HSE run on MgCuAs, slab cut parallel to the (11-20) plane, ≈8-Å-thick layer with the outermost Mg substituted by Cd, indices in the ordered crystal's lattice basis finished: E_vac − E_CBM = 4.18 eV
r2SCAN+D3(BJ) run on 4H-NbSe2 in P-6m2, As substituting for Se (site 4 of 4), 1 in 24 finished: near-Fermi-level density of states (DOS, window half-width ≈ 0.4 eV) = 0.727 states/eV per atom
r²SCAN run on Hf4NbCN4 in Cm, No. 8, neutral V_N (site 4 of 4), 30-atom supercell, referenced to the pure elements (remark: doubtful) finished: defect formation energy = 3.50 eV
r²SCAN run on La4PSe3 in I4/mmm finished: elastic constant C33 = 173.5 GPa, elastic constant C44 = 24.70 GPa, Poisson's ratio (Hill) = 0.269, polycrystalline longitudinal elastic wave velocity vl = 4.591 km s⁻¹, vt (polycrystal) = 2.580 km s⁻¹, Debye temperature derived from elastic moduli = 280.5 K